Computed values

According to PET-OMat-S (machine-learned potential), Sn₃AgAu₄Sr₂ (P4̄m2) has a volume of 25.4 Å³ per atom. At the PBEsol level, Ca₂SeF₂ (P3̄m1) shows a shear modulus (Hill average) of 37.02 GPa, a Young's modulus (Hill average) of 93.38 GPa, an elastic constant C11 of 100.8 GPa, an elastic constant C12 of 37.18 GPa and an elastic constant C13 of 47.40 GPa.